First-principles data

Calculations on H3PO4 attack on a SiF3-NHBH2 cluster representing SiBN with Si–N bond rupture in aqueous medium (3 added explicit waters, c(etchant) = 1 mol/L, along the associative path) with ωB97M-V/SMD//B3LYP-D4 (remark: this method missed its lab check) yield a Gibbs free energy of the reactant complex relative to the separated reactants at 25 °C of 26.3 kJ mol⁻¹, a ΔG_TS1 relative to the sum of the isolated reactants (Si–O bond making, T = 25 °C) of 30.2 kJ mol⁻¹, a G(first intermediate, adduct) − G(separated reactants) at 25 °C of 10.1 kJ mol⁻¹, a Gibbs free energy change from the isolated reactants to the second transition state (hydrogen transfer) at 25 °C of 62.0 kJ mol⁻¹, a relative Gibbs energy of the adduct INT2 (25 °C, separated reactants as zero) of 31.8 kJ mol⁻¹ and a free energy of the product complex with respect to the isolated reactants at 25 °C of -20.6 kJ mol⁻¹. Calculations on HF attack on an In(OH)2(H2O)-AsH2 cluster representing InAs with In–As bond rupture in aqueous medium (with 1 additional explicit H₂O, etchant 1 mol/L, path beginning with the incoming ligand binding to the metal) with DLPNO-CCSD(T)/CBS//B3LYP-D4 plus ωB97M-V/SMD solvation (remark: this method missed its lab check; includes the metal's uptake of water; the metal may hold too few waters) yield a Gibbs free energy of the reactant complex relative to the separated reactants at 25 °C of -6.3 kJ mol⁻¹, a G_rel of the In–F bond-forming, H-transfer transition state TS1 (25 °C, zero at separated reactants) of 24.7 kJ mol⁻¹, a G(first intermediate) − G(separated reactants) at 25 °C (intermediate with the bond intact and a new non-water group on the metal) of -25.5 kJ mol⁻¹, a Gibbs free energy change from the isolated reactants to the second transition state (involving 3 H transfers) at 25 °C of 83.7 kJ mol⁻¹, a relative Gibbs energy ΔG of INT2 (bond uncleaved, incoming non-water group bound to the metal, 25 °C, separated reactants as zero) of 32.3 kJ mol⁻¹ and a ΔG(TS3, In–As cleavage) vs. separated reactants at 25 °C of 26.6 kJ mol⁻¹. Calculations on the aqueous SiF3-OSiH3 + OH⁻ reaction (Si–O cleavage, SiO2 cluster model) (4 added explicit waters, c(etchant) = 1 mol/L, along the associative path) with ωB97M-V/SMD//B3LYP-D4 (remark: this method missed its lab check) yield a Gibbs free energy of the reactant complex relative to the separated reactants at 25 °C of 30.3 kJ mol⁻¹, a G(first intermediate, adduct) − G(separated reactants) at 25 °C of -82.7 kJ mol⁻¹, a Gibbs energy of the Si–O bond-forming transition state (TS2) at 25 °C measured from the reactants at infinite separation of -51.3 kJ mol⁻¹, a relative Gibbs energy of the adduct INT2 (25 °C, separated reactants as zero) of -53.8 kJ mol⁻¹, a Gibbs free energy of the third intermediate (adduct) relative to the separated reactants at 25 °C of -16.9 kJ mol⁻¹ and a ΔG of adduct intermediate IM4 with respect to the separate reactants at 25 °C of -35.5 kJ mol⁻¹. Calculations on the aqueous-phase hydrolysis of the Si-O linkage by H3O⁺ in the Si(OSiH3)(OH)2-OSiH3 cluster representing SiO2 (1 further explicit water, etchant at 1 mol/L, associative path) with LC-ωPBE-D3(BJ)/SMD//B3LYP-D4 (remark: this method missed its lab check; with so few waters the separated reactants lie too high, so the etchant seems too reactive) yield a Gibbs free energy of the reactant complex relative to the separated reactants at 25 °C of 26.8 kJ mol⁻¹, a ΔG(separated reactants → intermediate adduct) at 25 °C of 76.7 kJ mol⁻¹, a G_rel of transition state 2 (H transfer and Si–O bond rupture, 25 °C, zero at the isolated reactants) of 80.3 kJ mol⁻¹ and a free energy of the product complex with respect to the isolated reactants at 25 °C of 53.3 kJ mol⁻¹. Calculations on the aqueous cleavage of the Al-N bond of Al(OH)F(H2O)-NHAl(OH)2(H2O) (a cluster model of AlN) by acid hydrolysis with H3O⁺ (3 further explicit waters, etchant at 1 mol/L, hydrolysis) with ωB97M-V/SMD//B3LYP-D4 (remark: this method missed its lab check; includes the metal's uptake of water; the metal may hold too few waters; forms with a further bridge, which can be much lower, were left out) yield a Gibbs free energy of the reactant complex relative to the separated reactants at 25 °C of -42.6 kJ mol⁻¹, a free energy of the activated complex relative to the isolated reactants, Al-N rupture and H transfer, 25 °C of 30.9 kJ mol⁻¹ and a free energy of the product complex with respect to the isolated reactants at 25 °C of -93.6 kJ mol⁻¹. Calculations on the aqueous oxidation of the Ge-Ge bond of Ge(OH)F2-GeH3 (a cluster model of germanium) by peracetic acid (3 further explicit waters, etchant at 1 mol/L, multistep oxidation) with ωB97M-V/C-PCM//B3LYP-D4 (remark: this method missed its lab check) yield a Gibbs free energy of the reactant complex relative to the separated reactants at 25 °C of 26.2 kJ mol⁻¹, a Gibbs energy of the first intermediate relative to the separated reactants (with the bond broken and nothing in its place, 25 °C) of 46.0 kJ/mol, a G_rel of Int2 (bond cleaved without replacement, T = 25 °C, isolated reactants as zero) of 33.6 kJ mol⁻¹, a Gibbs energy of the third transition state relative to the separated reactants (Ge-O forms, O-O breaks and 2 H transfers, 25 °C) of 99.7 kJ/mol and a free energy of the product complex with respect to the isolated reactants at 25 °C of -343.7 kJ mol⁻¹. With r2SCAN-D4/SMD//B3LYP-D4, we obtain for the rupture of the Si–Si bond in SiH2(OH)-SiH3 (a cluster representing silicon) by hydrolysis in aqueous medium with NH3 as promoter (3 added explicit waters, c(etchant) = 1 mol/L, along the associative path) (remark: this method missed its lab check) a Gibbs free energy of the reactant complex relative to the separated reactants at 25 °C of 5.9 kJ mol⁻¹, a G_rel of the Si–O bond-forming, H-transfer transition state TS1 (25 °C, zero at separated reactants) of 39.1 kJ mol⁻¹, a G(first intermediate, adduct) − G(separated reactants) at 25 °C of 37.6 kJ mol⁻¹, a Gibbs free energy ΔG at 25 °C of the second transition state, in which the Si–Si bond breaks, referenced to infinitely separated reactants of 51.0 kJ mol⁻¹, a ΔG(separated reactants → Int2) at 25 °C, with the bond cleaved and a new substituent on the central atom of 22.7 kJ mol⁻¹ and a free energy of the H-transfer transition state TS3 relative to the isolated reactants at 25 °C of 15.6 kJ mol⁻¹. Calculations on the aqueous cleavage of the Si-N bond of Si(CH2SiH3)(OH)2-NHSiH3 (a cluster model of SiCN) by HO2⁻ (keeping its O-O bond) (3 further explicit waters, etchant at 1 mol/L, associative path) with ωB97M-V/SMD//B3LYP-D4 (remark: this method missed its lab check) yield a Gibbs free energy of the reactant complex relative to the separated reactants at 25 °C of -7.9 kJ mol⁻¹, a ΔG_TS1 relative to the sum of the isolated reactants (Si–O bond making, T = 25 °C) of 28.8 kJ mol⁻¹, a G(first intermediate, adduct) − G(separated reactants) at 25 °C of 17.0 kJ mol⁻¹, a Gibbs free energy change from the isolated reactants to the second transition state (hydrogen transfer) at 25 °C of 51.7 kJ mol⁻¹, a relative Gibbs energy of the adduct INT2 (25 °C, separated reactants as zero) of 25.5 kJ mol⁻¹ and a relative Gibbs energy of TS3 (Si-N scission and H transfer, 25 °C, separated reactants = 0) of 34.2 kJ mol⁻¹. With DLPNO-CCSD(T)/CBS//B3LYP-D4 plus ωB97M-V/SMD solvation, we obtain for the breaking of the Si-N bond by HF2⁻(aq) in SiN_x modeled as the cluster Si(NH2)2(OH)-NHSiH3 (1 further explicit water, etchant at 1 mol/L, associative path) (remark: this method missed its lab check; with so few waters the separated reactants lie too high, so the etchant seems too reactive) a Gibbs free energy of the reactant complex relative to the separated reactants at 25 °C of 17.2 kJ mol⁻¹, a ΔG_TS1 relative to the sum of the isolated reactants (Si–F bond making, T = 25 °C) of 59.6 kJ mol⁻¹, a G(first intermediate, adduct) − G(separated reactants) at 25 °C of -15.5 kJ mol⁻¹, a Gibbs free energy change from the isolated reactants to the second transition state (hydrogen transfer) at 25 °C of 56.6 kJ mol⁻¹, a relative Gibbs energy of the adduct INT2 (25 °C, separated reactants as zero) of 53.5 kJ mol⁻¹ and a free energy of the H-transfer transition state TS3 relative to the isolated reactants at 25 °C of 55.6 kJ mol⁻¹. With r2SCAN-D4/SMD//B3LYP-D4, we obtain for the aqueous cleavage of the Si-Ge bond of SiH2(GeH3)-GeH3 (a cluster model of SiGe) by OH⁻ (1 further explicit water, etchant at 1 mol/L, associative path) (remark: this method missed its lab check; with so few waters the separated reactants lie too high, so the etchant seems too reactive) a Gibbs free energy of the reactant complex relative to the separated reactants at 25 °C of 24.7 kJ mol⁻¹, a ΔG_TS1 relative to the sum of the isolated reactants (Si–O bond making, T = 25 °C) of 37.9 kJ mol⁻¹, a G(first intermediate, adduct) − G(separated reactants) at 25 °C of -6.8 kJ mol⁻¹, a free energy of the second transition state (Si–Ge bond breaking) relative to the isolated reactants at 25 °C of 12.0 kJ mol⁻¹, a ΔG(separated reactants → Int2) at 25 °C, with the bond cleaved and a new substituent on the central atom of -16.6 kJ mol⁻¹ and a free energy of the H-transfer transition state TS3 relative to the isolated reactants at 25 °C of -14.2 kJ mol⁻¹. With PBE0-D3(BJ)/SMD//B3LYP-D4, we obtain for H3PO4 attack on a Si(OH)3-OSi(OH)3 cluster representing SiO2 with Si–O bond rupture in aqueous medium (1 further explicit water, etchant at 1 mol/L, associative path) (remark: this method missed its lab check) a Gibbs free energy of the reactant complex relative to the separated reactants at 25 °C of -12.0 kJ mol⁻¹, a G_rel of the Si–O bond-forming, H-transfer transition state TS1 (25 °C, zero at separated reactants) of 58.3 kJ mol⁻¹, a G(first intermediate, adduct) − G(separated reactants) at 25 °C of 29.0 kJ mol⁻¹, a Gibbs free energy change from the isolated reactants to the second transition state (involving 2 H transfers) at 25 °C of 68.3 kJ mol⁻¹, a relative Gibbs energy of the adduct INT2 (25 °C, separated reactants as zero) of 55.7 kJ mol⁻¹ and a ΔG(TS3, Si–O cleavage) vs. separated reactants at 25 °C of 63.6 kJ mol⁻¹. Calculations on the aqueous cleavage of the Si-O bond of Si(C6H5)(OH)2-OSiH3 (a cluster model of a low-k film or a silane's monolayer) by H3PO4 (3 further explicit waters, etchant at 1 mol/L, associative path) with ωB97M-V/SMD//B3LYP-D4 (remark: this method missed its lab check) yield a Gibbs free energy of the reactant complex relative to the separated reactants at 25 °C of 15.7 kJ mol⁻¹, a G(first intermediate, adduct) − G(separated reactants) at 25 °C of 53.6 kJ mol⁻¹, a Gibbs free energy change from the isolated reactants to the second transition state (hydrogen transfer) at 25 °C of 65.9 kJ mol⁻¹, a relative Gibbs energy of the adduct INT2 (25 °C, separated reactants as zero) of 58.8 kJ mol⁻¹, a ΔG(TS3, Si–O cleavage) vs. separated reactants at 25 °C of 63.8 kJ mol⁻¹ and a free energy of the product complex with respect to the isolated reactants at 25 °C of 21.3 kJ mol⁻¹. With ωB97M-V/C-PCM//B3LYP-D4, we obtain for HF attack on a Ge(OH)F2-SiH3 cluster representing SiGe with Ge–Si bond rupture in aqueous medium (3 added explicit waters, c(etchant) = 1 mol/L, along the associative path) (remark: this method missed its lab check) a Gibbs free energy of the reactant complex relative to the separated reactants at 25 °C of 26.6 kJ mol⁻¹, a ΔG(separated reactants → intermediate adduct) at 25 °C of 24.0 kJ mol⁻¹, a G_rel of transition state 2 (H transfer and Ge–Si bond rupture, 25 °C, zero at the isolated reactants) of 194.5 kJ mol⁻¹ and a free energy of the product complex with respect to the isolated reactants at 25 °C of 14.6 kJ mol⁻¹. Calculations on the aqueous cleavage of the Ge-Ge bond of GeH3-GeH3 (a cluster model of germanium) by NH2O⁻ (3 extra explicit H2O, [etchant] = 1 M, direct route, no adduct) with ωB97M-V/C-PCM//B3LYP-D4 (remark: this method missed its lab check) yield a Gibbs free energy of the reactant complex relative to the separated reactants at 25 °C of 36.8 kJ mol⁻¹, a ΔG(INT) relative to isolated reactants (bond cleaved, new group on central atom, T = 25 °C) of 69.0 kJ mol⁻¹, a ΔG(TS2, Ge–O formation + H transfer) vs. separated reactants at 25 °C of 99.1 kJ mol⁻¹ and a free energy of the product complex with respect to the isolated reactants at 25 °C of 33.6 kJ mol⁻¹. With ωB97M-V/SMD//B3LYP-D4, we obtain for HCl attack on a GaF2(H2O)-OGa(OH)2(H2O) cluster representing Ga2O3 with Ga–O bond rupture in aqueous medium (3 more waters included explicitly, 1 mol dm⁻³ etchant with its components already associated, metal first takes up the new ligand) (remark: this method missed its lab check; includes the metal's uptake of water; the metal may hold too few waters; forms with a further bridge, which can be much lower, were left out) a Gibbs free energy of the reactant complex relative to the separated reactants at 25 °C of -59.4 kJ mol⁻¹, a ΔG_TS1 relative to the sum of the isolated reactants (Ga–Cl bond making, T = 25 °C) of -23.3 kJ mol⁻¹, an intermediate free energy referenced to the free reactants (bond not yet broken, entering group other than water bonded to the metal, 25 °C) of -64.5 kJ mol⁻¹ and a free energy of the second transition state (Ga–O bond breaking) relative to the isolated reactants at 25 °C of -30.7 kJ mol⁻¹. With ωB97M-V/C-PCM//B3LYP-D4, we obtain for HF attack on cluster-modeled low-k organosilicate (Si(CH3)(OH)2-OSiH3) in water with Si-O bond rupture (1 further explicit water, etchant at 1 mol/L, associative path) (remark: this method missed its lab check) a Gibbs free energy of the reactant complex relative to the separated reactants at 25 °C of 22.0 kJ mol⁻¹, a relative Gibbs free energy of TS1 (Si-F bond forming and 2 H transfers, 25 °C, separated reactants set to zero) of 92.9 kJ mol⁻¹, a ΔG(separated reactants → intermediate adduct) at 25 °C of 61.5 kJ mol⁻¹, a Gibbs free energy of TS2 (Si–O bond cleavage with 2 H transfers) relative to the separated reactants at 25 °C of 83.7 kJ mol⁻¹ and a free energy of the product complex with respect to the isolated reactants at 25 °C of 7.0 kJ mol⁻¹. With ωB97M-V/C-PCM//B3LYP-D4, we obtain for aqueous Si–Si hydrolysis of the silicon model cluster SiH2(SiH3)–SiH3 (extra explicit H2O: 6, medium: pure water, mechanism: direct with no adduct) (remark: this method missed its lab check) a Gibbs free energy of the reactant complex relative to the separated reactants at 25 °C of 28.3 kJ mol⁻¹, a Gibbs energy of the first transition state relative to the separated reactants, Si-O forms, Si-Si breaks and 2 H transfers, 25 °C of 137.8 kJ mol⁻¹, a ΔG(INT) relative to isolated reactants (bond cleaved, new group on central atom, T = 25 °C) of 121.6 kJ mol⁻¹ and a free energy of the product complex with respect to the isolated reactants at 25 °C of -39.7 kJ mol⁻¹. With r2SCAN-D4/SMD//B3LYP-D4, we obtain for the aqueous cleavage of the Si-Si bond of SiH3-SiH3 (a cluster model of silicon) by HF2⁻ (2 further explicit waters, etchant at 1 mol/L, associative path) (remark: this method missed its lab check) a Gibbs free energy of the reactant complex relative to the separated reactants at 25 °C of 28.6 kJ mol⁻¹, a ΔG_TS1 relative to the sum of the isolated reactants (Si–F bond making, T = 25 °C) of 67.9 kJ mol⁻¹, a G(first intermediate, adduct) − G(separated reactants) at 25 °C of 62.9 kJ mol⁻¹, a ΔG(separated reactants → Int2) at 25 °C, with the bond cleaved and a new substituent on the central atom of 96.3 kJ mol⁻¹, a ΔG‡(TS3) relative to separated reactants (Si–F formation + 3 H transfers, 25 °C) of 95.2 kJ mol⁻¹ and a free energy of the product complex with respect to the isolated reactants at 25 °C of -67.2 kJ mol⁻¹. With r2SCAN-D4/SMD//B3LYP-D4, we obtain for the NH3-assisted oxidation by H2O2 in water of the Ge-Si bond in a GeH3-SiH3 cluster representing SiGe (nonconcerted oxidation, 3 additional explicit H₂O, 1 M preformed etchant complex) (remark: this method missed its lab check) a Gibbs free energy of the reactant complex relative to the separated reactants at 25 °C of 28.6 kJ mol⁻¹, a ΔG_TS1 relative to the sum of the isolated reactants (Si–O bond making, T = 25 °C) of 54.0 kJ mol⁻¹, a relative Gibbs energy of the intermediate (bond unbroken, 25 °C, separated reactants = 0) of 47.7 kJ mol⁻¹, a Gibbs energy of the second transition state relative to the separated reactants (Ge-O forms, Ge-Si breaks, O-O breaks and H transfer, 25 °C) of 47.7 kJ/mol and a free energy of the product complex with respect to the isolated reactants at 25 °C of -396.9 kJ mol⁻¹. Calculations on B-O bond cleavage of BF2-OSi(OH)3 (borosilicate glass cluster) by two HF in aqueous solution (associative reaction path, 1 M etchant as a preformed complex, 3 added explicit waters) with LC-ωPBE-D3(BJ)/SMD//B3LYP-D4 (remark: this method missed its lab check) yield a Gibbs free energy of the reactant complex relative to the separated reactants at 25 °C of 21.1 kJ mol⁻¹, a relative Gibbs free energy of TS1 (B-F bond forming and 3 H transfers, 25 °C, separated reactants set to zero) of 20.4 kJ mol⁻¹, a G(first intermediate, adduct) − G(separated reactants) at 25 °C of -36.6 kJ mol⁻¹, a relative Gibbs energy of the adduct INT2 (25 °C, separated reactants as zero) of -22.0 kJ mol⁻¹ and a free energy of the product complex with respect to the isolated reactants at 25 °C of -54.8 kJ mol⁻¹. Calculations on SiH2(GeH3)–GeH3 + H2O (aqueous Si–Ge cleavage, SiGe cluster model) (+6 explicit H2O, pure H2O, associative) with ωB97M-V/C-PCM//B3LYP-D4 (remark: this method missed its lab check) yield a Gibbs free energy of the reactant complex relative to the separated reactants at 25 °C of 39.5 kJ mol⁻¹, a G(first intermediate, adduct) − G(separated reactants) at 25 °C of 101.8 kJ mol⁻¹, a free energy of the second transition state (Si–Ge bond breaking) relative to the isolated reactants at 25 °C of 112.9 kJ mol⁻¹, a ΔG(separated reactants → Int2) at 25 °C, with the bond cleaved and a new substituent on the central atom of 106.6 kJ mol⁻¹ and a free energy of the product complex with respect to the isolated reactants at 25 °C of -25.5 kJ mol⁻¹. With ωB97M-V/C-PCM//B3LYP-D4, we obtain for the Si–Si bond-breaking reaction in H2O solution between the OH⁻ anion and a corner SiH-Si unit of the H-saturated Si10 cage representing a silicon (111) facet (3 added explicit waters, c(etchant) = 1 mol/L, along the associative path) (remark: this method missed its lab check) a Gibbs free energy of the reactant complex relative to the separated reactants at 25 °C of 38.4 kJ mol⁻¹, a ΔG_TS1 relative to the sum of the isolated reactants (Si–O bond making, T = 25 °C) of 54.5 kJ mol⁻¹, a G(first intermediate, adduct) − G(separated reactants) at 25 °C of 23.6 kJ mol⁻¹, a ΔG(separated reactants → Int2) at 25 °C, with the bond cleaved and a new substituent on the central atom of 18.1 kJ mol⁻¹, a free energy of the H-transfer transition state TS3 relative to the isolated reactants at 25 °C of 47.9 kJ mol⁻¹ and a free energy of the product complex with respect to the isolated reactants at 25 °C of -47.1 kJ mol⁻¹. With PBE0-D3(BJ)/SMD//B3LYP-D4, we obtain for Si(GeH3)(OH)2–GeH3 + H2O (aqueous Si–Ge cleavage, SiGe cluster model) (+2 explicit H2O, pure H2O, associative) (remark: this method missed its lab check) a Gibbs free energy of the reactant complex relative to the separated reactants at 25 °C of 4.6 kJ mol⁻¹, a ΔG_TS1 relative to the sum of the isolated reactants (Si–O bond making, T = 25 °C) of 57.1 kJ mol⁻¹, a G(first intermediate, adduct) − G(separated reactants) at 25 °C of 53.6 kJ mol⁻¹, a free energy of the second transition state (Si–Ge bond breaking) relative to the isolated reactants at 25 °C of 73.8 kJ mol⁻¹, a ΔG(separated reactants → Int2) at 25 °C, with the bond cleaved and a new substituent on the central atom of 68.5 kJ mol⁻¹ and a free energy of the H-transfer transition state TS3 relative to the isolated reactants at 25 °C of 73.1 kJ mol⁻¹. Calculations on the aqueous cleavage of the Si-Ge bond of SiH(GeH3)(OH)-GeH3 (a cluster model of SiGe) by OH⁻ with N(CH3)4⁺ (3 further explicit waters, etchant at 1 mol/L, its parts already together, associative path) with ωB97M-V/C-PCM//B3LYP-D4 (remark: this method missed its lab check) yield a Gibbs free energy of the reactant complex relative to the separated reactants at 25 °C of -22.0 kJ mol⁻¹, a ΔG_TS1 relative to the sum of the isolated reactants (Si–O bond making, T = 25 °C) of 25.8 kJ mol⁻¹, a G(first intermediate, adduct) − G(separated reactants) at 25 °C of -18.9 kJ mol⁻¹, a ΔG(separated reactants → Int2) at 25 °C, with the bond cleaved and a new substituent on the central atom of -46.3 kJ mol⁻¹, a free energy of the H-transfer transition state TS3 relative to the isolated reactants at 25 °C of -37.3 kJ mol⁻¹ and a free energy of the product complex with respect to the isolated reactants at 25 °C of -89.8 kJ mol⁻¹. With ωB97M-V/C-PCM//B3LYP-D4, we obtain for H3PO4 attack on a SiF3-OSi(OH)3 cluster representing SiO2 with Si–O bond rupture in aqueous medium (4 added explicit waters, c(etchant) = 1 mol/L, along the associative path) (remark: this method missed its lab check) a Gibbs free energy of the reactant complex relative to the separated reactants at 25 °C of 19.6 kJ mol⁻¹, a ΔG_TS1 relative to the sum of the isolated reactants (Si–O bond making, T = 25 °C) of 24.0 kJ mol⁻¹, a G(first intermediate, adduct) − G(separated reactants) at 25 °C of 14.2 kJ mol⁻¹, a Gibbs energy of the Si–O bond-forming transition state (TS2) at 25 °C measured from the reactants at infinite separation of 38.4 kJ mol⁻¹, a relative Gibbs energy of the adduct INT2 (25 °C, separated reactants as zero) of 26.9 kJ mol⁻¹ and a free energy of the H-transfer transition state TS3 relative to the isolated reactants at 25 °C of 36.8 kJ mol⁻¹. With r2SCAN-D4/SMD//B3LYP-D4, we obtain for the aqueous TaO(OH)2-OTaO(OH)2 + HF2⁻ reaction (Ta–O cleavage, Ta2O5 cluster model) (with 1 additional explicit H₂O, etchant 1 mol/L, path beginning with the incoming ligand binding to the metal) (remark: this method missed its lab check; includes the metal's uptake of water; the metal may hold too few waters; with so few waters the separated reactants lie too high, so the etchant seems too reactive; forms with a further bridge, which can be much lower, were left out) a Gibbs free energy of the reactant complex relative to the separated reactants at 25 °C of -23.1 kJ mol⁻¹, a ΔG_TS1 relative to the sum of the isolated reactants (Ta–F bond making, T = 25 °C) of -18.5 kJ mol⁻¹, a G(first intermediate) − G(separated reactants) at 25 °C (intermediate with the bond intact and a new non-water group on the metal) of -85.2 kJ mol⁻¹, a ΔG(TS2, Ta–F formation + H transfer) vs. separated reactants at 25 °C of -60.8 kJ mol⁻¹, a relative Gibbs energy ΔG of INT2 (bond uncleaved, incoming non-water group bound to the metal, 25 °C, separated reactants as zero) of -128.9 kJ mol⁻¹ and a ΔG(TS3, Ta–O cleavage) vs. separated reactants at 25 °C of -70.8 kJ mol⁻¹. Calculations on the aqueous cleavage of the Ge-N bond of GeF3-NHGe(OH)3 (a cluster model of the oxidised surface of a nitride of Ge) by acid hydrolysis with H3O⁺ (3 further explicit waters, etchant at 1 mol/L, associative path) with ωB97M-V/SMD//B3LYP-D4 (remark: this method missed its lab check; probably too high, as the hydronium must stay beside the bond) yield a Gibbs free energy of the reactant complex relative to the separated reactants at 25 °C of 33.2 kJ mol⁻¹, a G(first intermediate, adduct) − G(separated reactants) at 25 °C of 23.6 kJ mol⁻¹, a Gibbs free energy change from the isolated reactants to the second transition state (hydrogen transfer) at 25 °C of 26.6 kJ mol⁻¹, a relative Gibbs energy of the adduct INT2 (25 °C, separated reactants as zero) of 1.7 kJ mol⁻¹, a Gibbs free energy of the third intermediate (adduct) relative to the separated reactants at 25 °C of -5.9 kJ mol⁻¹ and a Gibbs free energy of TS4 (Ge–O bond formation) relative to the separated reactants at 25 °C of 2.9 kJ mol⁻¹. Calculations on Si(OH)3–OSi(OSiH3)3 + H2O (aqueous Si–O cleavage, SiO2 cluster model) (+3 explicit H2O, pure H2O, associative) with r2SCAN-D4/SMD//B3LYP-D4 (remark: this method missed its lab check) yield a Gibbs free energy of the reactant complex relative to the separated reactants at 25 °C of 6.8 kJ mol⁻¹, a G(first intermediate, adduct) − G(separated reactants) at 25 °C of 46.2 kJ mol⁻¹, a relative Gibbs energy of the adduct INT2 (25 °C, separated reactants as zero) of 68.6 kJ mol⁻¹, a free energy of the H-transfer transition state TS3 relative to the isolated reactants at 25 °C of 67.5 kJ mol⁻¹, a Gibbs free energy of the third intermediate (adduct) relative to the separated reactants at 25 °C of 71.2 kJ mol⁻¹ and a free energy of the product complex with respect to the isolated reactants at 25 °C of 23.3 kJ mol⁻¹. With ωB97M-V/SMD//B3LYP-D4, we obtain for HF attack on a Si(OH)2F-GeH3 cluster representing SiGe with Si–Ge bond rupture in aqueous medium (3 added explicit waters, c(etchant) = 1 mol/L, along the associative path) (remark: this method missed its lab check) a Gibbs free energy of the reactant complex relative to the separated reactants at 25 °C of 19.6 kJ mol⁻¹, a relative Gibbs free energy of TS1 (Si-F bond forming and 2 H transfers, 25 °C, separated reactants set to zero) of 36.7 kJ mol⁻¹, a G(first intermediate, adduct) − G(separated reactants) at 25 °C of 24.7 kJ mol⁻¹, a free energy of the second transition state (Si–Ge bond breaking) relative to the isolated reactants at 25 °C of 58.8 kJ mol⁻¹, a ΔG(separated reactants → Int2) at 25 °C, with the bond cleaved and a new substituent on the central atom of 46.6 kJ mol⁻¹ and a free energy of the product complex with respect to the isolated reactants at 25 °C of -98.0 kJ mol⁻¹. Calculations on the aqueous cleavage of the Ge-Ge bond of Ge(OGeH3)2(GeH3)-GeH3 (a cluster model of germanium under its native oxide) by F⁻ (3 further explicit waters, etchant at 1 mol/L, direct path with no adduct) with r2SCAN-D4/SMD//B3LYP-D4 (remark: this method missed its lab check) yield a Gibbs free energy of the reactant complex relative to the separated reactants at 25 °C of 31.2 kJ mol⁻¹, a Gibbs energy of I1 relative to the free reactants, bond broken and a new group on the center, at 25 °C of 101.3 kJ mol⁻¹, a ΔG(separated reactants → Int2) at 25 °C, with the bond cleaved and a new substituent on the central atom of 105.2 kJ mol⁻¹, a free energy of the H-transfer transition state TS3 relative to the isolated reactants at 25 °C of 100.9 kJ mol⁻¹ and a free energy of the product complex with respect to the isolated reactants at 25 °C of 24.1 kJ mol⁻¹. Calculations on the HCl-assisted oxidation by H2O2 in water of the Si-Ge bond in a SiH(OH)2-GeH3 cluster representing SiGe (nonconcerted oxidation, 3 additional explicit H₂O, 1 M preformed etchant complex) with PBE0-D3(BJ)/SMD//B3LYP-D4 (remark: this method missed its lab check) yield a Gibbs free energy of the reactant complex relative to the separated reactants at 25 °C of 13.1 kJ mol⁻¹, a G_rel of the Si–O bond-forming, H-transfer transition state TS1 (25 °C, zero at separated reactants) of 48.2 kJ mol⁻¹, a G(first intermediate, adduct) − G(separated reactants) at 25 °C of 49.3 kJ mol⁻¹, a Gibbs free energy change from the isolated reactants to the second transition state (hydrogen transfer) at 25 °C of 49.8 kJ mol⁻¹, a relative Gibbs energy of the adduct INT2 (25 °C, separated reactants as zero) of 49.0 kJ mol⁻¹ and a Gibbs free energy of TS3 relative to separated reactants, Ge-O formation with Si-Ge and O-O cleavage and H transfer, at 25 °C of 71.7 kJ mol⁻¹. Calculations on the aqueous cleavage of the Al-N bond of Al(OH)F(H2O)-NHAl(OH)2(H2O) (a cluster model of AlN) by H3PO4 (3 further explicit waters, etchant at 1 mol/L, a path on which the metal first binds the new group) with ωB97M-V/SMD//B3LYP-D4 (remark: this method missed its lab check; includes the metal's uptake of water; the metal may hold too few waters; forms with a further bridge, which can be much lower, were left out) yield a Gibbs free energy of the reactant complex relative to the separated reactants at 25 °C of -25.6 kJ mol⁻¹, a ΔG_TS1 relative to the sum of the isolated reactants (Al–O bond making, T = 25 °C) of -16.0 kJ mol⁻¹, an intermediate free energy referenced to the free reactants (bond not yet broken, entering group other than water bonded to the metal, 25 °C) of -73.5 kJ mol⁻¹ and a free energy of the product complex with respect to the isolated reactants at 25 °C of -114.3 kJ mol⁻¹.